According to ωB97X-D3(BJ), the transition state of the gas-phase protolysis Rh(C2H4)2(acac) + PH3 → Rh(C2H4)2(PH2) + Hacac (singlet path; Hacac: acetylacetone (enol), acac: acetylacetonate) has a H-O distance (forming bond) of 1.26 Å and a H-O Mayer bond order (forming bond) of 0.38.